Calculated properties

| Crystal | Space group | Theory | Result |
|---|---|---|---|
| Ca3Pd2Au | No. 123 | r²SCAN | imaginary dielectric function ε2 (interband only) at 3 eV 4.5; imaginary dielectric function ε2 (interband only) at 5 eV 4.0 |
| Y5Ag2Te | I4/mcm | r²SCAN | density of states at the Fermi energy including spin-orbit interaction 0.61 per eV per atom |